scandium sulfide Sc<sub>2</sub>S [P-3m1] / DFT (PBEsol) / formation enthalpy -1.3 eV per atom
Mo2Sn3Sb [Fmm2] / DFT (LDA) / density of states within about 0.2 eV of the Fermi energy 0.525 states/eV per atom
AuCdGaTe3 [P1] / DFT (PBEsol) (remark: doubtful: it relaxed to a cell whose proportions differ from the given one's by over 8%) / atomic volume 31 Å3/atom
TeAsBr [P3m1] / DFT (LDA) / bulk modulus 34 GPa